Simulation summary

r²SCAN+rVV10 run on CsKHfSe3 [C2/c, monoclinic] finished: electron DOS effective mass = 2.4 m_e, conduction band effective density of states Nc at 300 K = 9.5e+19 cm^-3, ΔE to next CB = 0.40 eV, valence-band hole effective mass = 1.2 m_e, effective hole mass for density of states calculations = 2.4 m_e, VB effective density of states at 300 K = 9.1e+19 cm^-3
r²SCAN+U+rVV10 run on TlCdVCl6 [C2/c, monoclinic] finished: electron DOS effective mass = 6.2 m_e, conduction band effective density of states Nc at 300 K = 3.9e+20 cm^-3, energy offset of the next same-spin conduction band = 0.00 eV, valence-band hole effective mass = 5.7 m_e, effective hole mass for density of states calculations = 5.8 m_e, VB effective density of states at 300 K = 3.5e+20 cm^-3
r²SCAN+U run on Li3Mo(PO4)2 [C2/m, monoclinic] finished: electron DOS effective mass = 6.4 m_e, conduction band effective density of states Nc at 300 K = 4e+20 cm^-3, energy offset of the next same-spin conduction band = 0.03 eV, valence-band hole effective mass = 12 m_e, effective hole mass for density of states calculations = 9.3 m_e, VB effective density of states at 300 K = 7.2e+20 cm^-3
r²SCAN+U run on Mn3Fe(PO4)4 [Pm, monoclinic] finished: electron DOS effective mass = 3.9 m_e, conduction band effective density of states Nc at 300 K = 1.9e+20 cm^-3, energy offset of the next same-spin conduction band = 0.19 eV, spin splitting between the conduction band edges = 0.28 eV, valence-band hole effective mass = 1.7 m_e, effective hole mass for density of states calculations = 3.6 m_e
r²SCAN+rVV10 run on RbBiMnSe3 [P21/m, monoclinic] finished: electron DOS effective mass = 0.84 m_e, conduction band effective density of states Nc at 300 K = 1.9e+19 cm^-3, energy offset of the next same-spin conduction band = 0.09 eV, valence-band hole effective mass = 2.6 m_e, effective hole mass for density of states calculations = 2.9 m_e, VB effective density of states at 300 K = 1.3e+20 cm^-3
r²SCAN+rVV10 run on Cs2LiAlAs2 [Ibam, orthorhombic] finished: electron DOS effective mass = 0.85 m_e, conduction band effective density of states Nc at 300 K = 2e+19 cm^-3, ΔE to next CB = 0.42 eV, valence-band hole effective mass = 2.4 m_e, effective hole mass for density of states calculations = 5.3 m_e, VB effective density of states at 300 K = 3.1e+20 cm^-3
r²SCAN+U run on monoclinic manganese metagermanate finished: electron DOS effective mass = 0.36 m_e, conduction band effective density of states Nc at 300 K = 5.5e+18 cm^-3, energy offset of the next same-spin conduction band = 2.07 eV, valence-band hole effective mass = 3.5 m_e, effective hole mass for density of states calculations = 3.7 m_e, VB effective density of states at 300 K = 1.8e+20 cm^-3
r²SCAN+rVV10 run on Sc3SBr7 [P3m1, trigonal] finished: electron DOS effective mass = 6.7 m_e, conduction band effective density of states Nc at 300 K = 4.4e+20 cm^-3, ΔE to next CB = 0.00 eV, valence-band hole effective mass = 1.6 m_e, effective hole mass for density of states calculations = 4.0 m_e, VB effective density of states at 300 K = 2e+20 cm^-3
r²SCAN run on GdPtF7 [P21/c, monoclinic] finished: electron DOS effective mass = 8.9 m_e, conduction band effective density of states Nc at 300 K = 6.6e+20 cm^-3, energy offset of the next same-spin conduction band = 0.00 eV, valence-band hole effective mass = 8.8 m_e, effective hole mass for density of states calculations = 15 m_e, VB effective density of states at 300 K = 1.4e+21 cm^-3
r²SCAN run on Gd3Si2O6Cl5 [C2/m, monoclinic] finished: electron DOS effective mass = 25 m_e, conduction band effective density of states Nc at 300 K = 3.2e+21 cm^-3, energy offset of the next same-spin conduction band = 0.01 eV, valence-band hole effective mass = 5.8 m_e, effective hole mass for density of states calculations = 6.0 m_e, VB effective density of states at 300 K = 3.7e+20 cm^-3
r²SCAN run on CdHf(PO4)2 [C2/m, monoclinic] finished: electron DOS effective mass = 0.63 m_e, conduction band effective density of states Nc at 300 K = 1.3e+19 cm^-3, ΔE to next CB = 0.80 eV, valence-band hole effective mass = 3.0 m_e, effective hole mass for density of states calculations = 3.4 m_e, VB effective density of states at 300 K = 1.6e+20 cm^-3
r²SCAN+rVV10 run on TlNdBr4 [C2/c] finished: electron DOS effective mass = 8.0 m_e, conduction band effective density of states Nc at 300 K = 5.7e+20 cm^-3, ΔE to next CB = 0.00 eV, valence-band hole effective mass = 1.4 m_e, effective hole mass for density of states calculations = 1.7 m_e, VB effective density of states at 300 K = 5.4e+19 cm^-3
r²SCAN run on KH4C2PO6 [P21] finished: electron DOS effective mass = 11 m_e, conduction band effective density of states Nc at 300 K = 9.7e+20 cm^-3, ΔE to next CB = 0.00 eV, valence-band hole effective mass = 16 m_e, effective hole mass for density of states calculations = 13 m_e, VB effective density of states at 300 K = 1.1e+21 cm^-3
r²SCAN+rVV10 run on RbTlBeCl4 [P21/m] finished: electron DOS effective mass = 2.4 m_e, conduction band effective density of states Nc at 300 K = 9.5e+19 cm^-3, ΔE to next CB = 0.29 eV, valence-band hole effective mass = 2.0 m_e, effective hole mass for density of states calculations = 4.8 m_e, VB effective density of states at 300 K = 2.6e+20 cm^-3
r²SCAN run on Li3Tb2ErSe6 [C2/m, monoclinic] finished: electron DOS effective mass = 1.1 m_e, conduction band effective density of states Nc at 300 K = 3.1e+19 cm^-3, ΔE to next CB = 0.56 eV, valence-band hole effective mass = 0.77 m_e, effective hole mass for density of states calculations = 2.1 m_e, VB effective density of states at 300 K = 7.8e+19 cm^-3
r²SCAN+rVV10 run on Rb2CeAcTe4 [P2/m, monoclinic] finished: electron DOS effective mass = 17 m_e, conduction band effective density of states Nc at 300 K = 1.8e+21 cm^-3, energy offset of the next same-spin conduction band = 0.00 eV, effective hole mass for density of states calculations = 24 m_e, VB effective density of states at 300 K = 2.9e+21 cm^-3, separation of the two highest valence bands in the VBM spin channel = 0.77 eV
r²SCAN+rVV10 run on CsYScI6 [C2, monoclinic] finished: electron DOS effective mass = 4.3 m_e, conduction band effective density of states Nc at 300 K = 2.2e+20 cm^-3, energy offset of the next same-spin conduction band = 0.05 eV, valence-band hole effective mass = 13 m_e, effective hole mass for density of states calculations = 11 m_e, VB effective density of states at 300 K = 8.9e+20 cm^-3
r²SCAN+rVV10 run on K3Er2YSe6 [C2/m] finished: electron DOS effective mass = 1.4 m_e, conduction band effective density of states Nc at 300 K = 4e+19 cm^-3, ΔE to next CB = 0.38 eV, valence-band hole effective mass = 0.69 m_e, effective hole mass for density of states calculations = 1.4 m_e, VB effective density of states at 300 K = 4e+19 cm^-3
r²SCAN+rVV10 run on In3IBr2 [I4/mmm, tetragonal] finished: electron DOS effective mass = 0.76 m_e, conduction band effective density of states Nc at 300 K = 1.7e+19 cm^-3, ΔE to next CB = 0.37 eV, valence-band hole effective mass = 0.27 m_e, effective hole mass for density of states calculations = 0.74 m_e, VB effective density of states at 300 K = 1.6e+19 cm^-3
r²SCAN+rVV10 run on Mg5O4(OH)2 [P-3m1, trigonal] finished: electron DOS effective mass = 0.56 m_e, conduction band effective density of states Nc at 300 K = 1.1e+19 cm^-3, ΔE to next CB = 1.09 eV, valence-band hole effective mass = 2.8 m_e, effective hole mass for density of states calculations = 4.8 m_e, VB effective density of states at 300 K = 2.6e+20 cm^-3
r²SCAN+rVV10 run on GaPSe4 [I-4, tetragonal] finished: electron DOS effective mass = 0.67 m_e, conduction band effective density of states Nc at 300 K = 1.4e+19 cm^-3, ΔE to next CB = 1.00 eV, valence-band hole effective mass = 0.79 m_e, effective hole mass for density of states calculations = 1.3 m_e, VB effective density of states at 300 K = 3.5e+19 cm^-3
r²SCAN+rVV10 run on NaGaCl3 [P21/c, monoclinic] finished: electron DOS effective mass = 6.8 m_e, conduction band effective density of states Nc at 300 K = 4.5e+20 cm^-3, ΔE to next CB = 0.00 eV, valence-band hole effective mass = 3.0 m_e, effective hole mass for density of states calculations = 2.9 m_e, VB effective density of states at 300 K = 1.2e+20 cm^-3
r²SCAN run on Li2CeBiS4 [P2/m] finished: electron DOS effective mass = 1.4 m_e, conduction band effective density of states Nc at 300 K = 4.2e+19 cm^-3, energy offset of the next same-spin conduction band = 0.24 eV, spin splitting between the conduction band edges = 0.01 eV, valence-band hole effective mass = 41 m_e, effective hole mass for density of states calculations = 15 m_e
r²SCAN run on Li2AgAsO4 [I-42m] finished: electron DOS effective mass = 0.40 m_e, conduction band effective density of states Nc at 300 K = 6.3e+18 cm^-3, ΔE to next CB = 4.11 eV, valence-band hole effective mass = 2.1 m_e, effective hole mass for density of states calculations = 6.5 m_e, VB effective density of states at 300 K = 4.2e+20 cm^-3
r²SCAN run on CsScH2As2O8 [P21/c, monoclinic] finished: electron DOS effective mass = 0.56 m_e, conduction band effective density of states Nc at 300 K = 1e+19 cm^-3, ΔE to next CB = 0.28 eV, valence-band hole effective mass = 5.3 m_e, effective hole mass for density of states calculations = 4.6 m_e, VB effective density of states at 300 K = 2.5e+20 cm^-3
r²SCAN+U run on Li2NiNpO6 [P1, triclinic] finished: electron DOS effective mass = 4.5 m_e, conduction band effective density of states Nc at 300 K = 2.4e+20 cm^-3, energy offset of the next same-spin conduction band = 0.26 eV, spin splitting between the conduction band edges = 0.37 eV, valence-band hole effective mass = 2.2 m_e, effective hole mass for density of states calculations = 1.6 m_e
r²SCAN+U+rVV10 run on CsNa2WBr8 [P-1, triclinic] finished: electron DOS effective mass = 4.3 m_e, conduction band effective density of states Nc at 300 K = 2.2e+20 cm^-3, energy offset of the next same-spin conduction band = 0.14 eV, spin splitting between the conduction band edges = 0.85 eV, valence-band hole effective mass = 3.3 m_e, effective hole mass for density of states calculations = 3.9 m_e
r²SCAN run on PdNb2O6 [C2/c, monoclinic] finished: electron DOS effective mass = 3.1 m_e, conduction band effective density of states Nc at 300 K = 1.3e+20 cm^-3, ΔE to next CB = 0.00 eV, valence-band hole effective mass = 4.9 m_e, effective hole mass for density of states calculations = 11 m_e, VB effective density of states at 300 K = 9.7e+20 cm^-3
r²SCAN+rVV10 run on Rb2TeI2Br4 [I4/mmm, tetragonal] finished: electron DOS effective mass = 0.90 m_e, conduction band effective density of states Nc at 300 K = 2.1e+19 cm^-3, ΔE to next CB = 1.26 eV, valence-band hole effective mass = 1.0 m_e, effective hole mass for density of states calculations = 1.2 m_e, VB effective density of states at 300 K = 3.2e+19 cm^-3
r²SCAN run on RaScAtO6 [P312, trigonal] finished: electron DOS effective mass = 0.68 m_e, conduction band effective density of states Nc at 300 K = 1.4e+19 cm^-3, ΔE to next CB = 4.46 eV, valence-band hole effective mass = 3.3 m_e, effective hole mass for density of states calculations = 3.7 m_e, VB effective density of states at 300 K = 1.8e+20 cm^-3
r²SCAN run on KIn(TeO3)2 [Pnma] finished: electron DOS effective mass = 2.0 m_e, conduction band effective density of states Nc at 300 K = 7.2e+19 cm^-3, ΔE to next CB = 0.00 eV, valence-band hole effective mass = 2.0 m_e, effective hole mass for density of states calculations = 3.2 m_e, VB effective density of states at 300 K = 1.5e+20 cm^-3
r²SCAN run on K2Ca2PoO6 [C2/m] finished: electron DOS effective mass = 0.85 m_e, conduction band effective density of states Nc at 300 K = 2e+19 cm^-3, ΔE to next CB = 3.83 eV, valence-band hole effective mass = 4.6 m_e, effective hole mass for density of states calculations = 5.6 m_e, VB effective density of states at 300 K = 3.3e+20 cm^-3